{"compound": "Cd5HgS4Se2", "space_group": "P3m1", "system": "neutral point defect Se_i, 36-atom simulation cell, with respect to the elemental phases", "method": "r2SCAN", "formation energy E_f [eV]": 1.40}
{"compound": "MgNi4Sc", "space_group": "F-43m", "system": "neutral point defect v_Ni, 24-atom simulation cell, with respect to the elemental phases", "method": "optB86b-vdW", "remark": "doubtful: it includes the strain energy of another functional's geometry", "formation energy E_f [eV]": 1.89}
{"compound": "AsCo2Sc5", "space_group": "Fmmm", "system": "neutral point defect As_Co, 32-atom simulation cell, with respect to the elemental phases", "method": "r2SCAN", "formation energy E_f [eV]": -2.93}
{"compound": "NiSi8Ti5Zr2", "space_group": "Pm", "system": "neutral point defect v_Si (site 1 of 8), 32-atom simulation cell, with respect to the elemental phases", "method": "PBEsol", "formation energy E_f [eV]": 2.06}
{"compound": "CuHfKS3", "space_group": "Cmcm", "system": "neutral point defect Hf_Cu, 36-atom simulation cell, with respect to the elemental phases", "method": "AM05", "remark": "doubtful: it includes the strain energy of another functional's geometry", "formation energy E_f [eV]": 0.19}
{"compound": "BaCoLaMg2", "space_group": "P4/mmm", "system": "neutral point defect La_Mg, 30-atom simulation cell, with respect to the elemental phases", "method": "r2SCAN", "formation energy E_f [eV]": 0.51}
{"compound": "ordered Sc3SiTe1.5Se0.5", "space_group": "P-1", "system": "neutral point defect v_Te (site 2 of 2), 36-atom simulation cell, with respect to the elemental phases", "method": "PET-OMat-S (machine-learned potential)", "formation energy E_f [eV]": 3.33}
{"compound": "BiGd6O12", "space_group": "R-3", "system": "neutral point defect O_i, 38-atom simulation cell, with respect to the elemental phases", "method": "r2SCAN", "formation energy E_f [eV]": 0.80}
{"compound": "ordered Hg0.2Zn0.8S", "space_group": "I-4", "system": "neutral point defect H_i, 30-atom simulation cell, with respect to the elemental phases", "method": "HSE06", "remark": "doubtful: it includes the strain energy of another functional's geometry", "formation energy E_f [eV]": 2.08}
{"compound": "CuRhF6", "space_group": "R-3", "system": "neutral H interstitial, 32-atom cell, from the pure elements", "method": "WC", "remark": "doubtful: it includes the strain energy of another functional's geometry", "formation energy E_f [eV]": -1.13}
{"compound": "AgAl7", "space_group": "R-3m", "system": "neutral point defect v_Al (site 2 of 4), Ag-rich environment, 32 atoms per supercell", "method": "mBEEF", "remark": "doubtful: it includes the strain energy of another functional's geometry", "formation energy E_f [eV]": 0.78}
{"compound": "Au2CaZn5", "space_group": "Immm", "system": "neutral point defect C_i, 24-atom simulation cell, with respect to the elemental phases", "method": "PET-OMat-S (machine-learned potential)", "formation energy E_f [eV]": 2.66}
{"compound": "ordered Zn2Sn0.5Ge0.5O4", "space_group": "C2/m", "system": "neutral point defect v_O (next to 1 Ge and 3 Zn), 28-atom simulation cell, with respect to the elemental phases", "method": "HSE06", "remark": "doubtful: it includes the strain energy of another functional's geometry", "formation energy E_f [eV]": 4.32}
{"compound": "Al3GeIrSnY3", "space_group": "P3", "system": "neutral point defect v_Al, 27-atom simulation cell, with respect to the elemental phases", "method": "r2SCAN+SOC", "remark": "doubtful: it includes the strain energy of another functional's geometry", "formation energy E_f [eV]": 1.92}
{"compound": "Ag2LaZn", "space_group": "R-3m", "system": "neutral point defect Zn_La, 32-atom simulation cell, with respect to the elemental phases", "method": "PBEsol", "formation energy E_f [eV]": 1.91}
{"compound": "CGe10Si", "space_group": "Cm", "system": "neutral point defect Si_i, 36-atom simulation cell, with respect to the elemental phases", "method": "HSE06", "remark": "doubtful: it includes the strain energy of another functional's geometry", "formation energy E_f [eV]": 0.72}
{"compound": "NbPdTiZn", "space_group": "P4mm", "system": "neutral point defect Zn_Nb, 32-atom simulation cell, with respect to the elemental phases", "method": "PBEsol", "formation energy E_f [eV]": 0.03}
{"compound": "Pt4Cu3Al3", "space_group": "P3m1", "system": "neutral Pt vacancy (next to 5 Al, 3 Cu and 3 Pt), 30-atom cell, from the pure elements", "method": "PET-OMat-S (machine-learned potential)", "formation energy E_f [eV]": 2.13}
{"compound": "Ir4La3P4", "space_group": "Immm", "system": "neutral point defect La_i, 33-atom simulation cell, with respect to the elemental phases", "method": "HSE06", "remark": "doubtful: it includes the strain energy of another functional's geometry", "formation energy E_f [eV]": 4.30}
{"compound": "IrSc3Te2Y3", "space_group": "P31m", "system": "neutral point defect v_Sc, 27-atom simulation cell, with respect to the elemental phases", "method": "PET-OMAD-S (machine-learned potential)", "formation energy E_f [eV]": 1.44}
{"compound": "Ge4IrPt3", "space_group": "Pm", "system": "neutral point defect v_Ir, 32-atom simulation cell, with respect to the elemental phases", "method": "r2SCAN", "formation energy E_f [eV]": 1.00}
{"compound": "Ag2Au3", "space_group": "P4/m", "system": "neutral point defect v_Au (next to 4 Ag and 8 Au), Au-rich environment, 30 atoms per supercell", "method": "r2SCAN", "formation energy E_f [eV]": 0.67}
{"compound": "Ca3NTe", "space_group": "Pm-3m", "system": "neutral Te vacancy, 40-atom cell, from the pure elements", "method": "r2SCAN", "formation energy E_f [eV]": 3.91}
{"compound": "BiRhS2", "space_group": "R-3m", "system": "neutral point defect S_Rh, 28-atom simulation cell, with respect to the elemental phases", "method": "PBEsol", "formation energy E_f [eV]": 2.62}